When the elementary step CH2CHCHCH* + O* → CH2CHCHC* + OH* on Rh(111) is calculated with rev-vdW-DF2 (remark: not checked against measurements), the reaction energy with each species adsorbed separately is 0.12 eV.

When the H-transfer step from adsorbed CH3C(O)CC(CH3)O to the Mo(110) surface, CH3C(O)CC(CH3)O* → CH3C(O)CC(CH2)O* + H* is calculated with optB88-vdW//rev-vdW-DF2 (remark: not checked against measurements), the reaction energy with each species adsorbed separately is -0.15 eV.

When the reaction Ru(Me-amd)2(CO)2* → Ru(CH3NC(CH2)NCH3)(Me-amd)(CO)2* + H* on Ru(10-11) (Me-amd: N,N'-dimethylacetamidinate) is calculated with rev-vdW-DF2 (remark: this method puts whole depositions too far uphill), the reaction energy with each species adsorbed separately is -0.53 eV.

When the reaction Mo(CO)6 → Mo(CO)5* + CO at a full inhibitor layer of methanethiol (bound by MeSH + OH* → CH3S* + H2O; 4.5 per nm²) on amorphous Al2O3 with 7.2 OH per nm² (1.11 nm² cell) is calculated with ωB97M-V//r2SCAN+rVV10 (remark: not checked against measurements; one patch of a glass that a learned potential made; the slab has a lower form), the adsorbed-product state energy with respect to the isolated reactants is 1.06 eV and the ΔEr for non-interacting reactants going to non-interacting products is 1.24 eV.

We ran RPBE//rev-vdW-DF2 on the fragmentation of adsorbed AlH(CH3)Cl into AlHCl and CH3 adspecies on Al-terminated Al3Ti(110) (remark: this method puts whole depositions too far uphill) and found that its reaction energy with each species adsorbed separately is 0.34 eV.

When the reaction OH* → H* + O* on Si-terminated ZrSi2(021) (axes c < a < b) is calculated with RPBE//rev-vdW-DF2 (remark: not checked against measurements), the reaction energy with each species adsorbed separately is -0.47 eV.

We ran rev-vdW-DF2//r2SCAN+rVV10 on the reaction [C4H9O3P]H* + Hf(NEtMe)4 → [C4H9O3P]Hf(NEtMe)3* + HNEtMe (Hf(NEtMe)4 = tetrakis(ethylmethylamido)hafnium) at a full inhibitor layer of butylphosphonic acid (bound by BuPO3H2 + OH* → PC4H10O3* + H2O; 3.4 per nm²), less one molecule per cell, on amorphous SiO2 with 4.1×10¹⁴ OH/cm² (lateral cell area: 1.45 nm²) (remark: not checked against measurements; a chelated product may be lower; one patch of a glass that a learned potential made; the slab has a lower form) and found that its adsorbed-product state energy with respect to the isolated reactants is -2.35 eV and its ΔEr for non-interacting reactants going to non-interacting products is -1.88 eV.

We ran r2SCAN+rVV10//rev-vdW-DF2 on transfer of the cyclo-CCH2CH2CHCHCH2CH2CH ligand from the Ir adatom of Ir(cyclo-CCH2CH2CHCHCH2CH2CH)* to the Ir(111) surface (remark: this method puts whole depositions too far uphill) and found that its reaction energy with each species adsorbed separately is 1.20 eV.

When the reaction AlO* → Al* + O* on W(110) is calculated with rev-vdW-DF2 (remark: this method puts whole depositions too far uphill), the reaction energy with each species adsorbed separately is -0.41 eV.

When the reaction CH2NH2* → CH2* + NH2* on Co(0001) is calculated with optB88-vdW//rev-vdW-DF2 (remark: not checked against measurements), the reaction energy with each species adsorbed separately is -0.16 eV.

We ran HSE06-D3(BJ)//r2SCAN+rVV10 on the etch step *TiCl3 + HCl(g) → *TiCl3-Cl + H (on 1 O) (HCl splitting its H-Cl bond; once the site has reacted with 3 HCl) on clean (101) surface of anatase TiO2 (lateral cell area of 1.16 nm²) (remark: not checked against measurements; other bonds change too; the product isn't quite the equation's) and found that its reaction energy from the separated reactants to the product is -1.00 eV.

When the reaction [C4H9S]* + Ru(tmm)(CO)3 → [C4H9S]Ru(tmm)(CO)2* + CO (Ru(tmm)(CO)3 = tricarbonyl(trimethylenemethane)ruthenium) at a full inhibitor layer of butanethiol (bound by BuSH + OH* → C4H9S* + H2O; 3.3 per nm²) on amorphous HfO2 with 6.7 OH per nm² (1.19 nm² cell) is calculated with optB88-vdW//r2SCAN+rVV10 (remark: not checked against measurements; one patch of a glass that a learned potential made), the adsorbed-product state energy with respect to the isolated reactants is 0.19 eV and the ΔEr for non-interacting reactants going to non-interacting products is 0.20 eV.

We ran rev-vdW-DF2 on the Rh(CH3)(PF3)2* fragmentation step giving Rh(PF3)2* + CH3* on a RhAl(110) slab with an Al/Rh mixed termination (remark: this method puts whole depositions too far uphill) and found that its reaction energy with each species adsorbed separately is -0.59 eV.

When the reaction IrCl2* → IrCl* + Cl* on Al/Ir-terminated IrAl(110) is calculated with RPBE//rev-vdW-DF2 (remark: this method puts whole depositions too far uphill), the reaction energy with each species adsorbed separately is -0.18 eV.

When the etch step (*Si)3Si• + XeF2(g) → (*Si)3SiF + XeF(g) (the dangling bond taking F from XeF2) on Si(111), with one H on each top Si atom (1.15 nm² cell) is calculated with HSE06-D3(BJ)//r2SCAN+rVV10 (remark: not checked against measurements; other bonds change too), the final-state energy relative to the separated reactants (products still adsorbed) is -6.05 eV.

We ran optB88-vdW//rev-vdW-DF2 on the reaction CH3CH(CH3)NCH2* → CH3CH(CH3)NCH* + H* on Ni/Si-terminated NiSi(111) (remark: not checked against measurements) and found that its reaction energy with each species adsorbed separately is 0.08 eV.